PBE0-D3(BJ)/SMD//B3LYP-D4 run on H2SO4-assisted hydrolysis of the Si–N bond in the silicon nitride cluster model Si(NHSiH3)3-NH2 in aqueous solution, 3 further explicit waters, etchant at 1 mol/L, its parts already together, associative path (remark: this method missed its lab check; in ωB97M-V/SMD it lies below a neighboring minimum, so is no barrier from that side) finished: Gibbs free energy of TS3 (H transfer) relative to the separated reactants at 25 °C = -12.2 kJ mol⁻¹
PBE0-D3(BJ)/SMD//B3LYP-D4 run on Si–N bond cleavage by F⁻ in the silicon nitride cluster model Si(NH2)F2-N(SiH3)2 in aqueous solution, 3 further explicit waters, etchant at 1 mol/L, associative path (remark: this method missed its lab check; in ωB97M-V/SMD it lies below a neighboring minimum, so is no barrier from that side) finished: Gibbs free energy of TS3 (H transfer) relative to the separated reactants at 25 °C = 20.4 kJ mol⁻¹
LC-ωPBE-D3(BJ)/SMD//B3LYP-D4 run on aqueous Ga–P oxidation reaction between Cl2 and the Ga(OH)2(H2O)–PH2 molecular cluster model of GaP, 3 further explicit waters, etchant at 1 mol/L, multistep oxidation (remark: this method missed its lab check; in ωB97M-V/SMD it lies below a neighboring minimum, so is no barrier from that side; the vibrations don't confirm a saddle; includes the metal's uptake of water; the metal may hold too few waters) finished: Gibbs energy of the third transition state relative to the separated reactants (Ga-Cl forms and P-Cl breaks, 25 °C) = -243.1 kJ/mol
r2SCAN-D4/SMD//B3LYP-D4 run on H2NCH2CH2NH2-assisted aqueous reaction Si(NHSiH3)3-NH2 + H2O (Si–N cleavage, silicon nitride cluster model), 3 further explicit waters, etchant at 1 mol/L, associative path (remark: this method missed its lab check; in ωB97M-V/SMD it lies below a neighboring minimum, so is no barrier from that side) finished: G_rel of the 3rd TS (Si-N bond-breaking step, T = 25 °C, zero at isolated reactants) = 12.1 kJ mol⁻¹
LC-ωPBE-D3(BJ)/SMD//B3LYP-D4 run on cleavage of the Si–N bond of the silicon nitride cluster model Si(OH)3-NHSiF3 by HF in aqueous solution, 3 further explicit waters, etchant at 1 mol/L, associative path (remark: this method missed its lab check; in ωB97M-V/SMD it lies below a neighboring minimum, so is no barrier from that side) finished: G_rel of the 3rd TS (Si-N bond-breaking step, T = 25 °C, zero at isolated reactants) = 16.2 kJ mol⁻¹
LC-ωPBE-D3(BJ)/SMD//B3LYP-D4 run on the aqueous cleavage of the Si-N bond of Si(NHSiH3)2(OH)-NHSiH3 (a cluster model of silicon nitride) by H3PO4 with H3O⁺, 3 further explicit waters, etchant at 1 mol/L, its parts already together, associative path (remark: this method missed its lab check) finished: G_rel of the 3rd TS (Si-N bond-breaking step, T = 25 °C, zero at isolated reactants) = -1.3 kJ mol⁻¹, ΔGPC relative to isolated reactants (T = 25 °C) = -39.1 kJ mol⁻¹
ωB97M-V/C-PCM//B3LYP-D4 run on the aqueous cleavage of the Si-N bond of Si(NH2)3-NH2 (a cluster model of silicon nitride) by OH⁻, 3 further explicit waters, etchant at 1 mol/L, associative path (remark: this method missed its lab check; in ωB97M-V/SMD it lies below a neighboring minimum, so is no barrier from that side) finished: relative Gibbs energy of TS3 (Si-N scission and H transfer, 25 °C, separated reactants = 0) = 42.0 kJ mol⁻¹
ωB97M-V/SMD//B3LYP-D4 run on H3O⁺-assisted hydrolytic Si–C bond rupture in aqueous medium (Si(OH)3-CH2SiH3 cluster for SiC or SiCO), 3 further explicit waters, etchant at 1 mol/L, dissociative path (remark: this method missed its lab check; in ωB97M-V/SMD it lies below a neighboring minimum, so is no barrier from that side; probably too high, as the hydronium must stay beside the bond) finished: Gibbs free energy of TS3 (H transfer) relative to the separated reactants at 25 °C = 134.0 kJ mol⁻¹
ωB97M-V/SMD//B3LYP-D4 run on aqueous cleavage of the Si-O bond of Si(OH)-O at a corner of the prism Si6O9, on the edge between its two triangles, whose other corners bear H (a cluster model of SiO2) by HF2⁻, 3 further explicit waters, etchant at 1 mol/L, associative path (remark: this method missed its lab check; in ωB97M-V/SMD it lies below a neighboring minimum, so is no barrier from that side) finished: relative Gibbs energy of TS3 (Si-O scission and H transfer, 25 °C, separated reactants = 0) = 39.2 kJ mol⁻¹
r2SCAN-D4/SMD//B3LYP-D4 run on Si-Si bond cleavage in Si(SiH3)2(OH)-SiH3 (a cluster model of silicon) by HF2⁻ in aqueous solution, 1 further explicit water, etchant at 1 mol/L, associative path (remark: this method missed its lab check; in ωB97M-V/SMD it lies below a neighboring minimum, so is no barrier from that side; with so few waters the separated reactants lie too high, so the etchant seems too reactive) finished: Gibbs free energy of TS3 (H transfer) relative to the separated reactants at 25 °C = 53.9 kJ mol⁻¹
ωB97M-V/C-PCM//B3LYP-D4 run on Si-O bond cleavage in Si(OH)F2-OH by HF in aqueous solution, 3 further explicit waters, etchant at 1 mol/L, associative path (remark: this method missed its lab check; the vibrations don't confirm a saddle) finished: G_rel of the 3rd TS (Si-O bond-breaking step, T = 25 °C, zero at isolated reactants) = 21.6 kJ mol⁻¹
PBE0-D3(BJ)/SMD//B3LYP-D4 run on aqueous GeHF2-SiH3 + OH⁻ reaction (Ge–Si cleavage, SiGe cluster model), 3 further explicit waters, etchant at 1 mol/L, associative path (remark: this method missed its lab check; in ωB97M-V/SMD it lies below a neighboring minimum, so is no barrier from that side) finished: Gibbs free energy of TS3 (H transfer) relative to the separated reactants at 25 °C = 75.4 kJ mol⁻¹
PBE0-D3(BJ)/SMD//B3LYP-D4 run on aqueous Ga(OH)2(H2O)-AsH2 + H3PO4 reaction (Ga–As cleavage, GaAs cluster model), 6 further explicit waters, etchant at 1 mol/L, a path on which the metal first binds the new group (remark: this method missed its lab check; in ωB97M-V/SMD it lies below a neighboring minimum, so is no barrier from that side; the vibrations don't confirm a saddle; includes the metal's uptake of water; the metal may hold too few waters) finished: G_rel of the 3rd TS (Ga-As bond-breaking step, T = 25 °C, zero at isolated reactants) = -10.9 kJ mol⁻¹
ωB97M-V/SMD//B3LYP-D4 run on aqueous hydrolysis of the Si-O bond of SiF3-OSi(NH2)3 (SiON cluster model) assisted by H3PO4, 3 further explicit waters, etchant at 1 mol/L, associative path (remark: this method missed its lab check; in ωB97M-V/SMD it lies below a neighboring minimum, so is no barrier from that side) finished: Gibbs free energy of TS3 (H transfer) relative to the separated reactants at 25 °C = -27.9 kJ mol⁻¹, free energy of the H-transfer transition state TS4 relative to the isolated reactants at 25 °C = 1.0 kJ mol⁻¹
ωB97M-V/C-PCM//B3LYP-D4 run on the aqueous cleavage of the Si-N bond of Si(NH2)3-NHSi(OH)3 (a cluster model of silicon nitride) by HF with H3O⁺, 3 further explicit waters, etchant at 1 mol/L, its parts already together, associative path (remark: this method missed its lab check; in ωB97M-V/SMD it lies below a neighboring minimum, so is no barrier from that side) finished: Gibbs free energy of TS3 (H transfer) relative to the separated reactants at 25 °C = -90.5 kJ mol⁻¹, free energy of the H-transfer transition state TS4 relative to the isolated reactants at 25 °C = -97.7 kJ mol⁻¹, Gibbs energy of the seventh transition state relative to the separated reactants (H transfer, 25 °C) = -135.6 kJ/mol
ωB97M-V/C-PCM//B3LYP-D4 run on Si-O bond-breaking step in the aqueous etch of Si(CH3)(OH)2-OSiH3 (low-k organosilicate glass cluster model) by two HF, 3 further explicit waters, etchant at 1 mol/L, its parts already together, associative path (remark: this method missed its lab check; in ωB97M-V/SMD it lies below a neighboring minimum, so is no barrier from that side) finished: G_rel of the 3rd TS (Si-O bond-breaking step, T = 25 °C, zero at isolated reactants) = 45.1 kJ mol⁻¹